Computed values

crystal, case, theory, remark, spin-up minus spin-down s-electron count in the atomic PAW sphere [electrons]
amorphous InGaZnO₄ generated with a cooling rate of 3 K/ps, "H atom (neighbours Zn at 1.83 Å (which has 4 O); nearest O at 2.16 and 2.39 Å) with the most spin in its sphere at interstitial H (charge 0; as H on metal; nearest metals Zn at 1.8 Å, Ga at 2.2 Å, Zn at 2.4 Å, Zn at 2.6 Å and Ga at 2.7 Å)", r2SCAN, a learned potential made the glass; this form is never the stable one in HSE06, 0.255